rev-vdW-DF2 run on CH2CH2OH adsorbed on Rh(111) with an F precoverage of 9.9 nm⁻², 1.01 nm² cell finished: shortest interfacial C–Rh bond, adsorbate C to surface Rh = 2.12 Å, shortest interfacial O–Rh bond, adsorbate O to surface Rh = 2.07 Å, longest carbon-hydrogen bond length in the adsorbate = 1.11 Å, d_C–C of the adsorbed species = 1.50 Å, C-O bond length of the adsorbed species = 1.45 Å, O-H bond length of the adsorbed species = 1.02 Å